First-principles data

## Li5SbO5 in C2/c
r²SCAN results
net spin moment: 0.00 μ_B/atom

## MoAs2O7 in P2_1/c
DD-RSH-CAM with spin-orbit coupling results
calculated DD-RSH-CAM direct–fundamental gap difference E_g,dir − E_g: 0.29 eV

## SrCaZn2As3 in C2/m, (20-1) surface
r²SCAN results
surface energy per unit area: 0.76 J m-2

## PrMn2O5 in Pbam, (100) surface plane
r2SCAN+U results
remark: with the H2O split
energy change upon H2O adsorption on a metal or metalloid ion: -1.24 eV
cation-site adsorption energy of H2O relative to that of NH3: -0.16 eV